formula & symmetry & case & functional & remark & result \\
\hline
4H-SiC & - & carbon monovacancy, k configuration on the C sublattice, M(q = +2) = 0 μ_B, M(q = +1) = 1 μ_B & HSE06 & such energies were too low in their lab check & vertical emission energy for radiative electron capture at charge state +2 0.93 eV; vertical optical ionization energy, electron to the conduction band, initial charge state +1 2.10 eV; vertical optical emission energy, defect to valence band, charge +1 before capture 1.04 eV; optical ionization energy (vertical) for hole detrapping from charge +2 2.21 eV \\
alpha-quartz SiO2 & - & silicon monovacancy, N↑ − N↓ equivalent to 1 μB at q = -1 and 0 μB at q = -2, higher-lying local minimum at q = -1 & DD-r2SCAN & one charge is never the lowest (negative U); such values missed their lab check & vertical emission energy for radiative electron capture at charge state -1 3.22 eV; vertical optical ionization energy, electron to the conduction band, initial charge state -2 6.12 eV; vertical optical emission energy, defect to valence band, charge -2 before capture 4.47 eV; optical ionization energy (vertical) for hole detrapping from charge -1 7.36 eV \\
monoclinic HfO2 & P21/c & technetium at the hafnium position, total magnetization (μB): 3 for q = 0, 2 for q = -1 & DD-r2SCAN & the host also self-traps holes; such values missed their lab check & vertical optical emission energy, defect to valence band, charge -1 before capture 3.52 eV; optical ionization energy (vertical) for hole detrapping from charge 0 5.30 eV \\
diamond cubic Si & Fd-3m & hydrogen–iron defect pair (H_i–Fe_i), N↑ − N↓ equivalent to 2 μB at q = +1 and 3 μB at q = 0, higher-lying local minimum at q = +1 & DD-r2SCAN & such values missed their lab check & vertical emission energy for radiative electron capture at charge state +1 0.86 eV; vertical optical ionization energy, electron to the conduction band, initial charge state 0 1.03 eV; vertical optical emission energy, defect to valence band, charge 0 before capture 0.12 eV; optical ionization energy (vertical) for hole detrapping from charge +1 0.28 eV \\
monoclinic Ga2O3 & - & arsenic at the oxygen position, oxygen site having 4 gallium neighbours, mean distance 2.01 Å, excess of spin-up over spin-down worth 1 μB at charge +4 and 0 μB at charge +3 & HISS & it has rearranged away from the named sites; one charge is never the lowest (negative U); an unsure charge correction; the host also self-traps holes; such values missed their lab check & vertical optical emission energy, defect to valence band, charge +3 before capture 0.62 eV; optical ionization energy (vertical) for hole detrapping from charge +4 4.00 eV \\
β-Si3N4 & - & platinum at the silicon position, total magnetization (μB): 1 for q = +1, 0 for q = 0 & r2SCAN & such energies were too low in their lab check & vertical emission energy for radiative electron capture at charge state +1 3.94 eV; optical ionization energy (vertical) for hole detrapping from charge +1 1.05 eV \\
monoclinic ZrO2 & P21/c & vacancy of O, on the O site with 3 Zr neighbours at a mean 2.09 Å, net spin 1 μB at charge +1 and 0 μB at charge 0, in a metastable form at charge 0 & DD-r2SCAN & the host also self-traps holes; such values missed their lab check & vertical optical emission energy, defect to valence band, charge 0 before capture 3.61 eV; optical ionization energy (vertical) for hole detrapping from charge +1 5.44 eV \\
rutile TiO2 & P42/mnm & Ag on Ti's site, net spin 1 μB at charge -2 and 0 μB at charge -3 & r2SCAN & depends on the cell's size; such energies were too low in their lab check & vertical emission energy for radiative electron capture at charge state -2 0.42 eV; vertical optical ionization energy, electron to the conduction band, initial charge state -3 1.70 eV \\
hexagonal La2O3 & P-3m1 & Mn on La's site, net spin 3 μB at charge +1 and 4 μB at charge 0, in a metastable form at charge 0 & r2SCAN & one charge is never the lowest (negative U); the host also self-traps holes; such energies were too low in their lab check & vertical optical emission energy, defect to valence band, charge 0 before capture 0.20 eV; optical ionization energy (vertical) for hole detrapping from charge +1 2.92 eV \\
wurtzite GaN & P63mc & vacancy of Ga next to interstitial H, net spin 2 μB at charge 0 and 1 μB at charge -1 & HSE06 & the spin is unsure; such energies were too low in their lab check & vertical emission energy for radiative electron capture at charge state 0 1.34 eV; vertical optical ionization energy, electron to the conduction band, initial charge state -1 2.41 eV; vertical optical emission energy, defect to valence band, charge -1 before capture 0.81 eV; optical ionization energy (vertical) for hole detrapping from charge 0 1.87 eV \\
ZB GaAs & - & gallium monovacancy, total magnetization (μB): 2 for q = -1, 1 for q = -2 & HSE06 & such energies were too low in their lab check & vertical emission energy for radiative electron capture at charge state -1 0.67 eV; optical ionization energy (vertical) for hole detrapping from charge -1 0.68 eV \\
zinc blende Si0.5Ge0.5 & - & rhodium at the silicon position, ordered compound, not a random alloy, M_tot(q = +1) = 0 μB, M_tot(q = 0) = 1 μB & r2SCAN & the same atoms are lower as another defect; such energies were too low in their lab check & vertical emission energy for radiative electron capture at charge state +1 0.38 eV; vertical optical ionization energy, electron to the conduction band, initial charge state 0 0.53 eV; vertical optical emission energy, defect to valence band, charge 0 before capture 0.24 eV; optical ionization energy (vertical) for hole detrapping from charge +1 0.39 eV \\
ZnGaInO4 & P2/m & selenium at the oxygen position, cation-ordered structure, O site coordinated by 1 Ga + 3 In, average distance 2.15 Å, total magnetic moment 1 μB for q = +3 and 0 μB for q = +2, metastable configuration for q = +2 & DD-r2SCAN & it has rearranged away from the named sites; one charge is never the lowest (negative U); an unsure charge correction; such values missed their lab check & vertical emission energy for radiative electron capture at charge state +3 1.11 eV; vertical optical ionization energy, electron to the conduction band, initial charge state +2 4.00 eV; vertical optical emission energy, defect to valence band, charge +2 before capture 0.08 eV; optical ionization energy (vertical) for hole detrapping from charge +3 2.97 eV \\
cubic diamond (C) & - & substitutional copper, total magnetization (μB): 2 for q = +1, 3 for q = 0 & r2SCAN & the spin is unsure; such energies were too low in their lab check & vertical emission energy for radiative electron capture at charge state +1 3.68 eV; vertical optical ionization energy, electron to the conduction band, initial charge state 0 3.95 eV; vertical optical emission energy, defect to valence band, charge 0 before capture 0.41 eV; optical ionization energy (vertical) for hole detrapping from charge +1 0.68 eV \\